First-principles data

According to HSE06, $\mathrm{Ca_{Y}}$-$\mathrm{Ca_{Y}}$ in cubic yttrium oxide (charge -1, spin 1/2, on the Y site with 6 O at a mean 2.28 Å and the Y site with 6 O at a mean 2.28 Å, about C1 symmetry, nucleus: Ca with 6 O at 2.30 to 2.49 Å, part of the defect, 2.49 Å from the atom with the most spin) (remark: this charge is never the stable one; the isotropic part lacks core polarization) has a smallest-magnitude principal value of the ⁴³Ca hyperfine tensor of 0.95 MHz, a middle principal ⁴³Ca hyperfine interaction constant by absolute value of 1.62 MHz and a largest principal ⁴³Ca hyperfine interaction constant by absolute value of 1.73 MHz.